DFT results

crystal & symmetry & method & result \\
\hline
monoclinic PbSnFe$_{10}$ & C2/m & PBEsol+SOC & N(E) within ~0.4 eV of E$_{F}$ 0.849 states/eV per atom; largest on-site spin moment 2.604 μB; maximum absolute m$_{orb}$ over all atomic sites 0.082 μB \\
tetragonal Al$_{4}$NiCo$_{5}$Nb$_{2}$ & I4/mmm & OFR2 & N(E) within ~0.4 eV of E$_{F}$ 0.558 states/eV per atom \\
Zr4TaGe3 & I4/mcm & r²SCAN+SOC & N(E) within ~0.4 eV of E$_{F}$ 0.605 states/eV per atom \\
monoclinic Si$_{5}$Se$_{5}$S & Cm & LDA & N(E) within ~0.4 eV of E$_{F}$ 0.323 states/eV per atom \\